First-principles data

With r²SCAN+rVV10, we obtain for ThCuFrTe3 (Cmcm, no. 63) a Fr-site Vzz of 10.1 ×10²¹ V/m², an EFG asymmetry (Fr) of 0.96, a Cu-site Vzz of -0.41 ×10²¹ V/m², an EFG asymmetry (Cu) of 0.86, a magnitude of CQ(Cu) of 2.20 MHz and a highest Cu NQR frequency of 1.22 MHz.
Calculations on LaFrS2 (R-3m, no. 166) with r²SCAN+rVV10 yield a Fr-site Vzz of -35.9 ×10²¹ V/m², an EFG asymmetry (Fr) of 0.00, a La-site Vzz of 6.90 ×10²¹ V/m², an EFG asymmetry (La) of 0.00, a magnitude of CQ(La) of 34.4 MHz and a highest La NQR frequency of 7.37 MHz.
Calculations on YCsSiS4 (P21, no. 4) with r²SCAN+rVV10 yield a Si-site Vzz of -1.08 ×10²¹ V/m² and an EFG asymmetry (Si) of 0.69.
With r²SCAN+rVV10, we obtain for Tl2SnBr6 (I4/m) a Tl-site Vzz of -4.04 ×10²¹ V/m², an EFG asymmetry (Tl) of 0.00, a Sn-site Vzz of 1.96 ×10²¹ V/m² and an EFG asymmetry (Sn) of 0.00.
Calculations on MoNb4Si3 (I4/mcm, no. 140) with r2SCAN yield a Nb-site Vzz of -0.99 ×10²¹ V/m², an EFG asymmetry (Nb) of 0.47, a magnitude of CQ(Nb) of 7.63 MHz, a highest Nb NQR frequency of 1.25 MHz, a Mo-site Vzz of -4.61 ×10²¹ V/m² and an EFG asymmetry (Mo) of 0.00.
With r²SCAN+rVV10, we obtain for GaSAt (P21/c, no. 14) a Ga-site Vzz of 3.18 ×10²¹ V/m², an EFG asymmetry (Ga) of 0.65, a magnitude of CQ(Ga) of 13.2 MHz, a highest Ga NQR frequency of 7.04 MHz, a S-site Vzz of -8.75 ×10²¹ V/m² and an EFG asymmetry (S) of 0.31.
Calculations on C12H10CuN4O4 (P21/c, no. 14) with r²SCAN+rVV10 yield a Cu-site Vzz of 6.98 ×10²¹ V/m², an EFG asymmetry (Cu) of 0.82, a magnitude of CQ(Cu) of 37.1 MHz and a highest Cu NQR frequency of 20.5 MHz.
Calculations on Ru5ZrSc4 (P4/mmm, no. 123) with r2SCAN yield a Zr-site Vzz of -0.45 ×10²¹ V/m², an EFG asymmetry (Zr) of 0.00, a magnitude of CQ(Zr) of 1.92 MHz and a highest Zr NQR frequency of 0.577 MHz.
With r²SCAN+rVV10, we obtain for 2H-vanadium diselenide (P63/mmc, no. 194) a V-site Vzz of -5.52 ×10²¹ V/m², an EFG asymmetry (V) of 0.00, a magnitude of CQ(V) of 6.94 MHz, a highest V NQR frequency of 1.49 MHz, a Se-site Vzz of -9.75 ×10²¹ V/m² and an EFG asymmetry (Se) of 0.00.
Calculations on Bi2Rh2Sc7 (Imm2, no. 44) with r2SCAN yield a Rh-site Vzz of 15.0 ×10²¹ V/m² and an EFG asymmetry (Rh) of 0.34.
With r2SCAN, we obtain for InSbO4 (P21/c) an In-site Vzz of 11.4 ×10²¹ V/m², an EFG asymmetry (In) of 0.48, a magnitude of CQ(In) of 213 MHz, a highest In NQR frequency of 34.8 MHz, a Sb-site Vzz of -12.5 ×10²¹ V/m² and an EFG asymmetry (Sb) of 0.26.
With r²SCAN+rVV10, we obtain for Bi5Sc6Te (C2/m, no. 12) a Te-site Vzz of 0.13 ×10²¹ V/m² and an EFG asymmetry (Te) of 0.81.